First-principles data

Q: What does DFT-PBEsol give for RbN2 (I4/mmm, No. 139) (remark: without LO-TO splitting)?
A: The top zone-centre optical mode is 1913 cm⁻¹.

Task: estimate the DFT-r2SCAN result for TiSiC2 (R3m) (-0.75% biaxial strain in the (0001) plane).
Answer: volume per atom 11.6 A^3/atom

Task: estimate the SCAN result for CsCl-type RuSi (Pm-3m).
Answer: volume per atom 12.1 A^3/atom

Q: What does PET-OMAD-S (machine-learned potential) give for HgAl2S4 (Fd-3m, No. 227)?
A: The mean phonon thermal conductivity κph at a temperature of 300 K is 3.356 W/m·K and the lattice thermal conductivity (κxx + κyy + κzz)/3 at 300 K with one isotope per element is 3.370 W/m·K.

Task: estimate the DFT-PBEsol result for BaH2 (Fm-3m).
Answer: density ρ 3.783 g/cm^3, average nearest-neighbor distance ⟨dNN⟩ 2.708 Å, cell parameter a 6.254 Å and average nearest-neighbor distance at the 4-coordinate H site 2.708 Å
Measurements on BaH2 (Pnma) find a density of 4.21 g/cm³ (273 K, printed as specific gravity).

Q: What does DFT-PBEsol give for Li2RhIn (F-43m, No. 216)?
A: The density ρ is 6.379 g/cm^3, the average nearest-neighbor distance ⟨dNN⟩ is 2.695 Å, the cell parameter a is 6.224 Å and the average nearest-neighbor distance at the 8-coordinate In site is 2.695 Å.

Task: estimate the LDA (VWN) result for ZrSiC2 (P3m1, No. 156).
Answer: directionally averaged hole effective mass (harmonic mean) 0.357 m_e

Task: estimate the GW (G0W0@PBE) result for zinc blende SiGe (F-43m, No. 216) (-1.5% biaxial (001) strain at constant perpendicular cell length).
Answer: calculated bandgap energy 0.89 eV
Experiment gives Si0.5Ge0.5 (alloy, amorphous) an optical gap of 1.45 eV (film, hydrogenated a-Si,Ge:H, about 50 at.% Ge, glow discharge, Tauc plot).